First-principles data

| Crystal | Symmetry | Functional | Remark | Wavenumber of the lowest-lying optical phonon at the Brillouin zone centre (negative if imaginary) [cm⁻¹] |
|---|---|---|---|---|
| SrCuSeF | P4/nmm | PET-OMAD-S (machine-learned potential) | - | 52.26 |
| MnAlTe | F4̄3m | PBEsol | not the ground state | 30.11 |